Within DFT-PBEsol, rhombohedral Y16Zr21N40 in R-3m is found to have a ΔH_f of -1.83 eV per atom.
Within r2SCAN+rVV10, cubic KSrMnTaO6 in F-43m is found to have a ΔH_f of -2.81 eV per atom.
Within DFT-r2SCAN, tetragonal LaRhGe in P4/nmm is found to have a ΔH_f of -0.93 eV per atom.
monoclinic RbSi3BP4 in P21/m was studied in vdW-DF-cx, where its ΔH_f equals -0.30 eV per atom.
Within r2SCAN+rVV10, HgBeO2 in P21 is found to have a ΔH_f of -1.64 eV per atom.
Within r2SCAN+rVV10, tetragonal LaNbO4 in I41/amd is found to have a ΔH_f of -3.37 eV per atom.
trigonal BaGa4O7 in P-31c was studied in DFT-r2SCAN, where its ΔH_f equals -2.32 eV per atom.
Within DFT-r2SCAN, monoclinic Ba4IrO7 in Pc is found to have a ΔH_f of -2.35 eV per atom.
tetragonal Ca2NdCd2 in P4/mbm was studied in DFT-r2SCAN, where its ΔH_f equals -0.24 eV per atom.
L12 ZrIr3 in Pm-3m was studied in DFT-r2SCAN, where its ΔH_f equals -0.80 eV per atom.
Within DFT-r2SCAN, tetragonal Ca4LaIr2ICl in I4/mcm is found to have a ΔH_f of -1.02 eV per atom.
hexagonal Cr2GaGeC in P-6m2 was studied in DFT (LDA), where its ΔH_f equals -0.16 eV per atom.